PBEsol run on Nb6InPb in Pm-3, -1.5% biaxial strain in the (001) plane finished: electronic density of states near the Fermi level (within about 0.2 eV) = 1.365 states/eV per atom, strain energy = 5.659 meV atom⁻¹, mean in-plane stress σ∥ (positive = tensile) = -3.908 GPa